a free-standing (001) film of 6 cation layers cut from monoclinic (P21/c) HfO2, 2×1 cell, bare, doped with 1 Ti for Hf per 53 Å² cell, dopants in the middle layers by r2SCAN+rVV10 (remark: not checked against measurements) → solution energy relative to rutile TiO₂ and monoclinic HfO₂ 0.283 eV per Ti, vacuum-level step change abs(ΔE_vac(doped) − ΔE_vac(undoped)) 0.01 eV